First-principles data

Formula & Space group & Case & Functional & Computed band gap [eV] \\
\hline
GaAlWO6 & P-421m & (100) surface, 9.2 Å film & PBE0@PBE & 4.02 \\
Al$_2$AsGa$_3$P$_4$(11$\bar{2}$0) & No. 160 & 7.9 Å thick film & HSE06 hybrid DFT & 1.96 \\